{"formula": "gaseous BHEt2⁺", "case": "doublet, cation of: diethylborane", "xc": "ωB97X-D3(BJ)", "lowest Hirshfeld spin population on one ethyl ligand": 0.32, "highest Hirshfeld spin population on one ethyl ligand": 0.48}